DFT (r2SCAN) predicts that the N_O–S_O complex in monoclinic hafnium(IV) oxide (P2₁/c) (net charge -1, at one O lattice position having 3 Hf atoms 2.04 to 2.14 Å away and another having 4 Hf atoms 2.14 to 2.25 Å away) (remark: such values missed their lab check, which had only other elements; the frozen core may make Hf's shifts 10 to 20% too large) has an initial-state chemical shift of the hafnium 4f binding energy for one atom 1.4 Å from the centre of the defect, referenced to the perfect lattice of -0.57 eV, an initial-state chemical shift of the hafnium 4f binding energy for one atom 2.8 Å from the centre of the defect, referenced to the perfect lattice of -0.08 eV, an initial-state chemical shift of the hafnium 4f binding energy for one atom 3.0 Å from the centre of the defect, referenced to the perfect lattice of -0.43 eV, an initial-state chemical shift of the hafnium 4f binding energy for one atom 3.1 Å from the centre of the defect, referenced to the perfect lattice of -0.47 eV, an initial-state chemical shift of the hafnium 4f binding energy for one atom 3.3 Å from the centre of the defect, referenced to the perfect lattice of -0.24 eV and an initial-state chemical shift of the hafnium 4f binding energy for one atom 3.6 Å from the centre of the defect, referenced to the perfect lattice of -0.51 eV.